Simulation summary

## OH-terminated amorphous Al2O3 (7.2 OH nm⁻²), reaction Hf(MeCp)2Me2 → Hf(MeCp)2Me* + Me* (Hf(MeCp)2Me2 = dimethylbis(methylcyclopentadienyl)hafnium), 2.22 nm² supercell, gas pressure 10 Pa
transition-state theory on rev-vdW-DF2//r2SCAN+rVV10 results
remark: this method missed its lab check on sticking probabilities; a lower path may exist; includes a surface proton's move; one patch of a glass that a learned potential made; the slab has a lower form; with estimated vibrations
log10 of the rate constant from the adsorbed state in s⁻¹ at 250 °C: 0.8

## Pd2Si (dipalladium silicide) [P-62m], freestanding [0001]-oriented nanowire, 0.79 nm in diameter,, 12 atoms per unit cell, composition Pd8Si4, T = 300 K, transport along the wire axis
PBEsol + non-self-consistent spin-orbit coupling on rescaled r2SCAN geometries results
remark: not checked against measurements; very sensitive to the Fermi level
conductance in the ballistic limit (Fermi energy shifted by -0.2 eV): 1.79 G₀
conductance in the ballistic limit (Fermi energy shifted by -0.1 eV): 3.19 G₀
conductance in the ballistic limit (Fermi energy shifted by +0.1 eV): 1.42 G₀
conductance in the ballistic limit (Fermi energy shifted by +0.2 eV): 1.01 G₀

## a-InGaZnO (In:Ga:Zn = 1:4:1), O atom (bonded to 2 Ga and 1 Zn at 1.81 to 1.88 Å), non-defective cell, melt-quench realization 1
r2SCAN with semicore states results
remark: such values missed their lab check; a learned potential made the glass
C_Q(¹⁷O): 4.85 MHz

## anatase TiO2 [I41/amd], Cu on Ti's site, charge +2, spin 5/2, about Cs symmetry, nucleus: O with 1 Cu at 1.96 Å and 2 Ti at 2.10 to 2.32 Å, 1.96 Å from the atom with the most spin
r2SCAN on HSE06 geometries results
remark: a lower, rearranged state exists; in a test radical the isotropic part was over 25% off the all-electron value
¹⁷O isotropic hyperfine coupling constant: -31.2 MHz
anisotropic ¹⁷O hyperfine coupling constant b (A∥ = a + 2b): -23.0 MHz

## added K atom in a-LaAlO3, +1 charge state, average over supercells
HSE06 on r2SCAN geometries results
remark: not checked against measurements; a learned potential made the glass
migration energy barrier to a distance of 10 Å, referenced to the lowest site: 2.91 eV

## one tantalum atom on an unsupported 1T-phase PtSe2 monolayer with one selenium vacancy on the upper side
RPBE on r2SCAN+rVV10 geometries results
remark: not checked against measurements; may not be converged; from below, a trap on the path costs more to leave; assumes that the spin changes freely
E_a for penetration of the sheet from above, from the landing site: 2.68 eV
activation energy for passing through the sheet from below, starting from the landing site: 0.08 eV

## copper (111) surface, bare before adsorption, with 18.2 × 10¹⁴ Br atoms/cm² adsorbed, removal of one surface atom as CuBr2(g), A = 0.66 nm² per surface cell
r2SCAN+rVV10 results
remark: not checked against measurements; a rebuilt layer, which a real surface needn't reach; an upper bound
removal energy at the easiest site found, with any ligands taken from the surface: 1.55 eV

## single gas-phase pair of neutral Ne and La atoms, b = 0 trajectory on the lowest electronic state found, as a function of relative translational energy
scalar-relativistic ωB97M-V results
remark: not checked against measurements
distance of closest approach at 1 eV: 2.177 Å
distance of closest approach at 3 eV: 1.888 Å
distance of closest approach at 10 eV: 1.576 Å
distance of closest approach at 30 eV: 1.272 Å
distance of closest approach at 100 eV: 0.971 Å
distance of closest approach at 300 eV: 0.745 Å

## an isolated pair of neutral Li and Ir atoms, lowest electronic state found, the interaction energy over the bare nuclei's repulsion
scalar-relativistic r2SCAN results
remark: not checked against measurements; lacks spin-orbit coupling, which matters here
Coulomb screening function at an internuclear distance of 1.3 Å: 0.00232
Coulomb screening function at an internuclear distance of 1.4 Å: 0.00139
Coulomb screening function at an internuclear distance of 1.5 Å: 0.000708
Coulomb screening function at an internuclear distance of 1.6 Å: 0.000163
Coulomb screening function at an internuclear distance of 1.8 Å: -0.000729
Coulomb screening function at an internuclear distance of 2 Å: -0.00133

## an O vacancy with added NH near the interface of amorphous Al2O3 on amorphous InGaZn4O7, 0.2 Å into the amorphous Al2O3 from interface 1
HSE06 hybrid DFT results
remark: one site in one model; not checked against measurements
binding energy with respect to a gas-phase NH radical, positive when bound, with charge q = 0 before and after: 5.24 eV

## diamond cubic Si [Fd-3m], Se on Si's site, charge +2, atom: Se with 4 Si at 2.51 Å, part of the defect
HSE06 ΔSCF on r2SCAN geometries results
remark: such values missed their lab check, which had only other elements; one k-point can split like atoms by about 0.3 eV; less sure, as charge may have moved towards the hole
Se 3d core-level shift with respect to Se_Si in the 0 charge state: 1.43 eV

## Si32C16O48H32 model of organosilicate glass (SiCOH) in which one bridge in four is CH2, reaction Si-O + HF → Si-F + H-O of one molecule with one Si-O bond, initial state with the molecule next to one representative site: d(Si–O) = 1.63 Å, ∠Si–O–Si = 144°, attacked Si neighbors 4 O, leaving O neighbors 2 Si
r2SCAN+rVV10 results
remark: the glass is a bond-switching model
net atomic charge on the attacked Si (Bader): 3.28 e
leaving O Bader charge: -1.63 e
AIM charge on the fluorine atom from the reactant molecule: -0.79 e
Bader charge q(H) of the transferred atom: 0.75 e